Simulation summary

When BaNi2Sn2O7 [I4/mmm] is calculated with r2SCAN+rVV10 (remark: not the ground state), the volume is 12.1 Å^3/atom.